First-principles data

WC predicts that a neutral vacancy on the Y sublattice (site 1 of 3) in Hf3Y5N8 (space group R-3m, no. 166) (32-atom host supercell) has a DOS within ~0.4 eV of E_F of 0.132 states/eV per atom. hybrid DFT (HSE06) predicts that a neutral vacancy on the S sublattice (site 1 of 2) in Zn4S2SeTe (space group P3m1, no. 156) (32-atom host supercell) (remark: doubtful) has a calculated largest spacing between adjacent energy levels near the Fermi level of 0.706 eV.